DFT results

Compound  Space group  System  Method  Remark  E<sub>vac</sub> − E<sub>F</sub> [eV]
InPtZr  F-43m, cubic  (110) surface, 9.0 Å slab  r2SCAN+SOC  -  3.96
Y<sub>2</sub>GeCl<sub>2</sub>  -  substitutional S on the Cl site in a sheet, 1 in every 14 substituted  rev-vdW-DF2  doubtful  4.70
Sr2PdGe2  C2/m  (010) surface, 8.8 Å film  PBEsol  -  3.05
SnCdEu  P6<sub>3</sub>mc, hexagonal  (10-10) surface, 12.7 Å slab  HISS  -  4.56
Ag2Zn3Ga2  C2/m  (100) surface, 13.0 Å film  PBEsol  -  4.38
Mg2YCu2Ge2  R-3m  (11-20) surface, 6.3 Å film  HSE06  doubtful: the cells may differ in a second way, such as a distortion that only some of them made, so their differences needn't come from the stated change  4.25
cupric bromide  C2/m, monoclinic  freestanding sheet, 1-layer  LDA  -  6.25
Al<sub>3</sub>ZnCa<sub>3</sub>Ge<sub>2</sub>  P-62m, hexagonal  (10-10) surface, 18.1 Å slab  HSE06  -  2.87